First-principles data

r²SCAN+rVV10 run on a-Bi-Ti-Te-O (cation ratio Bi:Ti:Te = 34:7:59) (remark: a learned potential made the glass; this method failed its lab check; its conductivities tend to be low) finished: κ_AF(600 K) = 0.557 W/(m K)